r2SCAN+rVV10 run on AuSb3S [P2_1/m], 197Au Mössbauer spectrum finished: Au quadrupole splitting = 0.68 mm/s, zz component of the Au electric-field-gradient tensor in its principal axis system = 5.81 ×10²¹ V/m², ηQ(Au) = 0.81
DFT-r2SCAN run on IrCo2Zr2 [Immm], 193Ir Mössbauer spectrum finished: Ir quadrupole splitting = 3.58 mm/s, zz component of the Ir electric-field-gradient tensor in its principal axis system = 22.0 ×10²¹ V/m², ηQ(Ir) = 0.60
DFT-r2SCAN run on CdPt2Ca2 [Immm] finished: zz component of the Pt electric-field-gradient tensor in its principal axis system = -28.6 ×10²¹ V/m², ηQ(Pt) = 0.93
r2SCAN with spin–orbit coupling run on Pd2Co [Immm] finished: Pd orbital moment for magnetization along the b axis = 0.029 Bohr magnetons, local orbital moment on Pd for spin quantisation along the c axis = 0.026 Bohr magnetons